Task: estimate the DFT-r2SCAN result for La4C5 in Pbam, orthorhombic.
Answer: states at the Fermi level per eV per atom of its element (La 5d) 0.62, states at the Fermi level per eV per atom of its element (La 4f) 0.080 and states at the Fermi level per eV per atom of its element (C 2p) 0.21

Q: What does r2SCAN+rVV10 give for NH4AmHP3O10 in P-1, triclinic?
A: The energy above hull is 0.0 meV/atom, the cohesive energy is 4.93 eV/atom, the density is 4.01 g/cm³ and the formation energy with spin-orbit coupling is -2.020 eV/atom.